crystal & symmetry & theory & CIE L* & color coordinate a* & CIELAB b* & C* \\
\hline
PaPu2Zn6 & R-3m, No. 166 & DFT-r2SCAN & 83 & -1 & 1 & 1 \\
Ni2CoTe2 & Ibam, No. 72 & DFT-r2SCAN & 80 & 2 & 4 & 4 \\